{"formula": "ordered TiS1.5Se0.5", "case": "freestanding sheet", "xc": "DFT-r2SCAN", "E_vac − E_VBM [eV]": 5.72}
{"formula": "NiBr2", "case": "freestanding sheet", "xc": "DFT-PBE", "E_vac − E_VBM [eV]": 6.03}
{"formula": "As2S3", "case": "freestanding sheet, in-plane uniaxial ε = -1%, ⊥ shortest lattice translation", "xc": "PBE+D4", "E_vac − E_VBM [eV]": 5.72}
{"formula": "MnPS3", "case": "freestanding sheet, in the unit cell of MnPSe3", "xc": "DFT (LDA)", "E_vac − E_VBM [eV]": 5.44}